r²SCAN+rVV10 run on monoclinic Cl5 Co1 La4 in C2/m finished: conduction-band effective mass along b = 0.87 m0, m_e* (11° from [001]) = 0.97 m0, electron effective mass at 11° from the normal to the bc plane = 2.6 m0
r²SCAN+rVV10 run on monoclinic Cu2 F8 Sr1 in C2/m finished: electron effective mass m* parallel to the reciprocal axis a* = 2.1 m0, conduction-band effective mass along b = 2.2 m0, m_e*[001] = 8.4 m0
r²SCAN+rVV10 run on orthorhombic Br2 Cl2 Hg1 K2 in Pbam finished: m_e*[001] = 0.41 m0, conduction-band effective mass along b = 0.53 m0, effective mass of electrons along the crystallographic a axis = 0.62 m0
r²SCAN+rVV10 run on monoclinic Ba2 Ca1 Sr3 Te6 in C2/m finished: conduction-band effective mass along b = 0.34 m0, m_e*[001] = 0.34 m0, electron effective mass m* parallel to the reciprocal axis a* = 0.46 m0
r²SCAN+U+rVV10 run on CuFe2Cl6 in Cc finished: electron effective mass at 3° from the normal to the bc plane = 30 m0, conduction-band effective mass along b = 40 m0
DFT (r2SCAN) run on rhombohedral La(HCO2)3 in R3m finished: effective mass of electrons in the (001) plane = 2.5 m0, m_e*[001] = 2.6 m0
r²SCAN+U run on triclinic Ba2 Cu1 Mn1 O14 P4 in P1 finished: effective mass of electrons along the crystallographic a axis = 9.2 m0
DFT (r2SCAN) run on scheelite-type RbOsO4 finished: effective mass of electrons in the (001) plane = 4.1 m0
r²SCAN+rVV10 run on monoclinic Cl3 H9 N3 Rh1 in P2_1/m finished: electron effective mass at 10° from the normal to the bc plane = 1.8 m0, conduction-band effective mass along b = 3.0 m0, m_e* (10° from [001]) = 5.0 m0
r²SCAN+rVV10 run on Zr2Se3S in Pmn21 finished: conduction-band effective mass along b = 0.43 m0, effective mass of electrons along the crystallographic a axis = 0.72 m0
r²SCAN+rVV10 run on tetragonal I4 K10 O3 in I4/mmm finished: effective mass of electrons in the (001) plane = 0.35 m0, m_e*[001] = 0.39 m0
r²SCAN+U run on monoclinic Ca2 Mn1 O6 Sb1 in P2_1/m finished: conduction-band effective mass along b = 0.51 m0, m_e*[001] = 4.7 m0